r²SCAN+D3(BJ)-ATM run on ZrGe2O6 (P-31m) finished: cell volume per atom = 10.4 Å^3/atom
PET-OMat-S (machine-learned potential) run on In3AlP3As (Pmm2) finished: cell volume per atom = 25.6 Å^3/atom
PBEsol run on ordered ScTe0.5Se0.5 (P-6m2), +4.5% uniaxial strain along [0001] finished: near-Fermi-level density of states (DOS, window half-width ≈ 0.2 eV) = 0.861 states/eV per atom, mean Fermi speed = 2.944 10⁵ m/s, ħω_p (directional average) = 3.241 eV, free-carrier plasma energy in the ab plane = 3.159 eV, Drude plasma energy ħω_p along the c axis = 3.401 eV, directionally averaged resistivity–mean free path product = 16.29 10⁻¹⁶ Ω m²
PBEsol run on Hf2Pt3 (I4/mmm) finished: formation energy per atom = -1.09 eV/atom
r2SCAN run on HfNb2Pt (P42/mmc), on the lattice of TiNb2Pt finished: near-Fermi-level density of states (DOS, window half-width ≈ 0.2 eV) = 0.598 states/eV per atom
MACE-MPA-0 (machine-learned potential) run on CrRh2 (Immm) (remark: not the ground state) finished: cell volume per atom = 13.5 Å^3/atom
rev-vdW-DF2 run on SrMgZn2 (Amm2) finished: calculated bandgap energy = 0.00 eV
PET-OMAD-S (machine-learned potential) run on MoRhPt (I4mm) finished: compression modulus = 262 GPa
PET-OMat-S (machine-learned potential) run on CsCo2P2 (I4/mmm) finished: second-order elastic constant C44 = 26.45 GPa, polycrystalline Poisson's ratio ν (Hill average) = 0.240, longitudinal wave velocity of the polycrystalline aggregate = 4.268 km s⁻¹, speed of sound (shear waves, polycrystal) = 2.495 km s⁻¹, θD from the mean sound velocity = 302.6 K
HSE12s+SOC run on LaScAuSi2 (I-4m2) finished: calculated bandgap energy = 0.00 eV
rSCAN run on Ga4Al3PAs6 (R3m), +3% uniaxial strain along [0001] finished: calculated bandgap energy = 1.14 eV
r2SCAN run on Sr2P (Pnnm) finished: cell volume per atom = 39.1 Å^3/atom
r2SCAN run on Fe2Ni3Pd (P4/mmm) finished: second-order elastic constant C13 = 164.6 GPa, second-order elastic constant C33 = 268.1 GPa, second-order elastic constant C44 = 103.3 GPa, maximum local spin moment = 3.021 Bohr magnetons, polycrystalline Poisson's ratio ν (Hill average) = 0.333, longitudinal wave velocity of the polycrystalline aggregate = 5.622 km s⁻¹
r²SCAN+rVV10 run on TaNb2MoCo2 (Fmm2) finished: cell volume per atom = 14.8 Å^3/atom
HSE12+SOC run on Mg3AgZn2 (P4/mmm) finished: calculated bandgap energy = 0.00 eV
HSE06 run on In4AlSb2P3 (Cm) finished: calculated bandgap energy = 0.84 eV
PBEsol run on IrSi2 (Pnnm) finished: near-Fermi-level density of states (DOS, window half-width ≈ 0.4 eV) = 0.339 states/eV per atom, polycrystalline shear modulus in the Voigt-Reuss-Hill approximation = 85.86 GPa, E_VRH = 223.0 GPa, highest zone-center phonon frequency of the computed cell = 468.0 cm⁻¹, polycrystalline Poisson's ratio ν (Hill average) = 0.299, longitudinal wave velocity of the polycrystalline aggregate = 5.781 km s⁻¹
BLYP run on BaMgTe2 (R-3m) finished: calculated bandgap energy = 1.57 eV
r2SCAN run on ScGaAl2N4 (P2/m) (remark: without LO-TO splitting) finished: highest optical phonon frequency at Γ = 742 cm⁻¹
r²SCAN+rVV10 run on PdMn8 (I4/mmm) finished: cell volume per atom = 10.9 Å^3/atom
PBEsol run on NiCo2Ga3 (P4/mmm) finished: compression modulus = 192 GPa
r²SCAN+D4 run on RbK2Cu3As2 (R-3m) finished: CBM effective mass = 0.35 m_e
MS0 run on AgGaSe2 (P-4m2), +2.4% uniaxial strain along [110] (remark: doubtful: the gap is so narrow that the bands may be crossed or inverted) finished: calculated bandgap energy = 0.11 eV; vs experimental value: unstrained AgGaSe2 (I-42d): band gap 1.8 eV
HSE06 run on YAg2Ga2 (I4/mmm) finished: calculated bandgap energy = 0.00 eV